Simulation summary

| Formula | Symmetry | Method | Remark | K/G | Longitudinal wave velocity [km/s] | Transverse elastic wave velocity vt [km/s] | Mean acoustic wave velocity [km/s] | Debye temperature TD [K] | Minimum lattice thermal conductivity κ_min [W/m-K] |
|---|---|---|---|---|---|---|---|---|---|
| Sr2Mg12Sn7 | P-3 | r2SCAN | metallic, and in good metals electrons carry most of the heat | 1.53 | 4.56 | 2.69 | 2.99 | 301 | 0.63 |
| Ca2YVO6 | P21/c | r2SCAN | - | 1.99 | 7.84 | 4.30 | 4.79 | 619 | 1.7 |
| Sc3Zr2Sb3 | P6_3/mcm | r2SCAN | metallic, and in good metals electrons carry most of the heat | 1.86 | 5.09 | 2.85 | 3.17 | 333 | 0.74 |
| Ca2NiTaO6 | P21/m | r²SCAN+U | - | 2.49 | 6.39 | 3.27 | 3.66 | 484 | 1.4 |
| YAgMo2O8 | P-1 | r2SCAN | - | 2.13 | 4.67 | 2.51 | 2.80 | 353 | 0.97 |
| Y2MnFeSi2 | P-4m2 | r2SCAN | metallic, and in good metals electrons carry most of the heat | 1.49 | 5.68 | 3.38 | 3.74 | 420 | 0.98 |
| CaY2Mg3 | P4/mmm | r2SCAN | metallic, and in good metals electrons carry most of the heat | 1.60 | 4.93 | 2.87 | 3.19 | 309 | 0.63 |
| SrAuSb | P63/mmc | r²SCAN+rVV10 | metallic, and in good metals electrons carry most of the heat | 1.75 | 3.53 | 2.01 | 2.23 | 220 | 0.46 |
| CaLaIn6 | P4/mmm | r2SCAN | metallic, and in good metals electrons carry most of the heat | 1.82 | 3.50 | 1.97 | 2.19 | 219 | 0.47 |
| Ta6Cr5Al | Immm | r2SCAN | metallic, and in good metals electrons carry most of the heat | 2.74 | 4.93 | 2.44 | 2.74 | 331 | 0.90 |
| Sr3Zn2Si4 | C2/m | r2SCAN | metallic, and in good metals electrons carry most of the heat | 1.24 | 5.55 | 3.46 | 3.81 | 397 | 0.85 |
| Ba3ScSb3 | P2_1/c | r²SCAN+rVV10 | - | 2.07 | 3.24 | 1.75 | 1.96 | 170 | 0.32 |